Computed values

surface reaction CHCH(O)CHCHC_ads → CCHCHCHO_ads + CH_ads over W(110) / r2SCAN+rVV10//rev-vdW-DF2 (remark: the same calculation in rev-vdW-DF2 missed its lab check) / activation barrier from the adsorbed reactant 0.34 eV
cyclo[CH(SiCl2)CHCHCHCH]* → cyclo[CH(SiCl)CHCHCHCH]* + Cl* on the Sc/Si-terminated ScSi(010) surface (axes c < a < b) / optB88-vdW//rev-vdW-DF2 (remark: the same calculation in rev-vdW-DF2 missed its lab check; the program warned about an electronic state; the saddle is mainly another motion than the bond's breaking; further bonds break past the saddle) / activation barrier from the adsorbed reactant 0.47 eV
ZnCl2* dissociation to ZnCl* + Cl* at the (111) surface of rhodium / r2SCAN+rVV10//rev-vdW-DF2 (remark: the same calculation in rev-vdW-DF2 missed its lab check; the slab's lower magnetic state isn't used) / activation barrier from the adsorbed reactant 0.16 eV / energy of the transition state relative to the gas-phase reactant -2.11 eV
reaction Al(N(CH3)2)* → Al* + N(CH3)2* on Al-terminated θ-CuAl2(001) / optB88-vdW//rev-vdW-DF2 (remark: the same calculation in rev-vdW-DF2 missed its lab check) / activation barrier from the adsorbed reactant 0.55 eV
the reaction MoOCl4* → MoOCl3* + Cl* on Mo/Si-terminated tetragonal MoSi2(110) / r2SCAN+rVV10//rev-vdW-DF2 (remark: the same calculation in rev-vdW-DF2 missed its lab check; it probably has a faster way to split) / activation barrier from the adsorbed reactant 0.10 eV / energy of the transition state relative to the gas-phase reactant -5.06 eV
the reaction CHCCC* → CHC* + C2* on Mo(321) / r2SCAN+rVV10//rev-vdW-DF2 (remark: the same calculation in rev-vdW-DF2 missed its lab check) / activation barrier from the adsorbed reactant 0.38 eV
reaction CH3C(CH2)C(CH2)(CH3)O* → dmbd* + O* on Ru(0001), dmbd: 2,3-dimethylbutadiene / rev-vdW-DF2 (remark: this method missed its lab check) / activation barrier from the adsorbed reactant 0.40 eV
reaction Al(Me-amd)* → Al* + Me-amd* on Al/Rh-terminated RhAl(110), Me-amd: N,N'-dimethylacetamidinate / optB88-vdW//rev-vdW-DF2 (remark: the same calculation in rev-vdW-DF2 missed its lab check; DFT didn't follow the whole path) / activation barrier from the adsorbed reactant 1.28 eV
CH3C(CH3)NCCHN* → CH3C(CH2)NCCHN* + H* on Co/Si-terminated CoSi(100) / rev-vdW-DF2 (remark: this method missed its lab check) / activation barrier from the adsorbed reactant 0.58 eV
surface reaction TiI4* → TiI3* + I* on the Al-terminated γ-TiAl(110) surface / RPBE//rev-vdW-DF2 (remark: may include the slab's own magnetism; an adsorbed state has a lower form, perhaps behind a barrier; DFT didn't follow the whole path) / activation barrier from the adsorbed reactant 0.22 eV
surface reaction CF3C(O)O_ads → CF3_ads + CO2_ads over Ir(211) / optB88-vdW//rev-vdW-DF2 (remark: the same calculation in rev-vdW-DF2 missed its lab check) / activation barrier from the adsorbed reactant 2.09 eV
HN(CH3)2_ads → N(CH3)2_ads + H_ads on silicon-terminated CoSi2(111) / RPBE//rev-vdW-DF2 / activation barrier from the adsorbed reactant 1.00 eV / energy of the transition state relative to the gas-phase reactant 0.53 eV
reaction Ti(N(CH3)2)2(Cp)* → Ti(N(CH3)2)2* + (Cp)* on Si-terminated C49-TiSi2(021) (axes a < c < b) / rev-vdW-DF2 (remark: this method missed its lab check; only an estimate, as no saddle converged) / activation barrier from the adsorbed reactant 1.32 eV
the reaction C2H4* → 2 CH2* on N-terminated ε-TaN(10-11) / rev-vdW-DF2 (remark: this method missed its lab check) / activation barrier from the adsorbed reactant 1.58 eV / energy of the transition state relative to the gas-phase reactant -0.47 eV
CH3CHCH* → CH3CCH* + H* on Al/Co-terminated CoAl(110) / r2SCAN+rVV10//rev-vdW-DF2 (remark: the same calculation in rev-vdW-DF2 missed its lab check; the slab's lower magnetic state isn't used) / activation barrier from the adsorbed reactant 0.54 eV
CH2N_ads → CH2_ads + N_ads on silicon-terminated NiSi2(111) / rev-vdW-DF2 (remark: this method missed its lab check) / activation barrier from the adsorbed reactant 1.70 eV
RuH(PF3)4_ads → Ru(PF3)4_ads + H_ads on aluminum-terminated RuAl(100) / rev-vdW-DF2 (remark: this method missed its lab check; only an estimate, as no saddle converged) / activation barrier from the adsorbed reactant 0.12 eV
elementary step SiCl2F2* → SiCl2F* + F* on the Ni-terminated (100) surface of δ-Ni2Si (axes b < a < c) / r2SCAN+rVV10//rev-vdW-DF2 (remark: the same calculation in rev-vdW-DF2 missed its lab check; the path may rise further; only an estimate, as no saddle converged; further bonds break past the saddle) / activation barrier from the adsorbed reactant 0.06 eV / energy of the transition state relative to the gas-phase reactant -0.90 eV
Al(CH3)Cl* dissociation to Al(CH3)* + Cl* at the (0001) surface of cobalt / r2SCAN+rVV10//rev-vdW-DF2 (remark: the same calculation in rev-vdW-DF2 missed its lab check) / activation barrier from the adsorbed reactant 0.01 eV
dissociation of adsorbed MoCl into adsorbed Mo and Cl on Si-terminated Mo5Si3(110) / RPBE//rev-vdW-DF2 / activation barrier from the adsorbed reactant 1.59 eV
reaction AlCpCl2* → AlCl2* + (Cp)* on Al/Ni-terminated NiAl(110) / r2SCAN+rVV10//rev-vdW-DF2 (remark: the same calculation in rev-vdW-DF2 missed its lab check; the top lies below the separated reactants or products) / activation barrier from the adsorbed reactant -0.01 eV / energy of the transition state relative to the gas-phase reactant -1.70 eV